Computed values

Hf3P4Sc (P2/c) by r²SCAN -> ΔHf -1.47 eV/atom
AlLi2Se4Tl (I-4) by r2SCAN+rVV10 -> elastic tensor component C16 -0.9 GPa
Cs3Na2LaF9 (P-3m1) by r²SCAN -> occupation n_2p per F atom 5.6, occupied F 2p band centre relative to EF -0.83 eV
Al7CaNi5 (Imm2) by r²SCAN -> volume 13.8 Å³/atom
CoInTi (Cmcm) by r²SCAN -> real relative permittivity (n² − k²) at 633 nm 8.9, dielectric loss factor ε″ at 633 nm wavelength 32
In2LaNi4Y2 (C2/m) by r²SCAN -> electronic density of states at the Fermi level N(EF) 0.71 per eV per atom
Al3RhZr2 (P6_3/mmc) by r²SCAN -> ⟨V_Bader⟩(Zr) 16.2 Å^3, ⟨V_Bader⟩(Rh) 29.5 Å^3, ⟨V_Bader⟩(Al) 13.6 Å^3
CuMnO4Pd (Imma) by r2SCAN+U -> hull distance 103 meV atom⁻¹, theoretical density 6.20 g/cm³
Au2MnZn3 (Cmmm) by r²SCAN -> electronic density of states at the Fermi level N(EF) 0.28 per eV per atom
RbKNa2Br4 (P2/m) by HSE06 -> calculated minimum direct energy gap 5.43 eV, calculated band gap including spin-orbit coupling 5.26 eV, calculated minimum direct band gap with spin-orbit coupling 5.26 eV
C12H36Br2P4Tc (I-42m) by r2SCAN+rVV10 -> ⟨V_Bader⟩(Tc) 16.1 Å^3, ⟨V_Bader⟩(C) 12.1 Å^3, ⟨V_Bader⟩(P) 10.7 Å^3, ⟨V_Bader⟩(H) 6.5 Å^3, ⟨V_Bader⟩(Br) 37.2 Å^3
AuNi2Sn (Pmmn) by r²SCAN -> N_3d(EF) of Ni in states/(eV·Ni atom) 0.64, N_5d(EF) of Au in states/(eV·Au atom) 0.12, N_5s(EF) of Sn in states/(eV·Sn atom) 0.060, N_5p(EF) of Sn in states/(eV·Sn atom) 0.35
Ce2O2BrCl (P4mm) by r2SCAN+U -> average electron effective mass 1.90 m_e
Ag3Zn (P63/mmc) by r²SCAN -> plasma frequency 7.96 eV, square root of the mean-square Fermi velocity 12.2 ×10⁵ m/s, bulk resistivity × electron mean free path 10.1 ×10⁻¹⁶ Ω m², minimum plasma frequency 7.41 eV, maximum Drude plasma frequency 8.95 eV, resistivity–mean free path product along the best axis 8.22 ×10⁻¹⁶ Ω m²
V9Sb7O32 (P-1) by r2SCAN+U shifted to the HSE06 gap -> refractive index (589 nm, 36° from c) 1.09, 589 nm refractive index along an indicatrix axis inclined at 37° to a 2.04, refractive index at 589 nm nearly normal to the ac plane 2.49
CrMoO3 (R-3) by r2SCAN+U -> average electron effective mass 4.20 m_e